First-principles data

r2SCAN meta-GGA run on Be1 Hf5 N3 (P3m1) finished: ΔH_f = -1.30 eV atom⁻¹
r2SCAN meta-GGA run on La3 Ni3 Sb4 (I4̄3d) finished: ΔH_f = -0.91 eV atom⁻¹
GGA-PBEsol run on Ag1 Hg1 (Pmma) finished: ΔH_f = 0.01 eV atom⁻¹
r2SCAN+rVV10 run on As8 Bi23 Mo1 Se24 (Cm) finished: ΔH_f = -0.25 eV atom⁻¹